- ordered BaS$_{0.25}$Se$_{0.75}$ [P4/mmm, no. 123], lattice fixed to that of Sr$_{4}$SSe$_{3}$: GGA-PBEsol lowest optical phonon at the zone centre (negative if imaginary) 27.27 cm⁻¹